Computed values

With HSE06, we obtain for PtZn₄Ag₄ intermetallic [Cm] an E_form of -0.2 eV/atom.

Calculations on La₅PAs₄ [Immm] with LDA (remark: doubtful: it includes the strain energy of another functional's geometry) yield an E_form of -1.6 eV/atom.

With HSE06, we obtain for Sc2Zr3Zn2 [R3m] (remark: doubtful: it includes the strain energy of another functional's geometry) an E_form of -0.2 eV/atom.

With PBEsol, we obtain for the tungsten arsenide WAs₂ [Cmc2₁] an E_form of -0.1 eV/atom.

Calculations on the lead bismuth oxide PbBi₂O₆ [P3̄1m] with MACE-MPA-0 (machine-learned potential) yield an E_form of -1.1 eV/atom.

With SevenNet-0 (machine-learned potential), we obtain for W4NbMoGe4Si8 [Amm2] an E_form of -0.3 eV/atom.

Calculations on NiAu₄ intermetallic [I4/m] with PBEsol yield an E_form of 0.0 eV/atom.

With PET-MAD-S 1.6+D3(BJ) (machine-learned potential), we obtain for Mg₂SbAs₃ [Cmc2₁] an E_form of -0.3 eV/atom.

Calculations on YPtAl [Pnma] with MACE-MPA-0 (machine-learned potential) yield an E_form of -1.2 eV/atom.

Calculations on SrTeO₄ [Pbcn] with PBEsol yield an E_form of -1.9 eV/atom.

With OFR2, we obtain for LaYSbO₂ [I4mm] (remark: doubtful: it includes the strain energy of another functional's geometry) an E_form of -2.8 eV/atom.

With PET-OMat-S (machine-learned potential), we obtain for the magnesium hafnium arsenide MgHfAs₂ [R3̄m] an E_form of -0.7 eV/atom.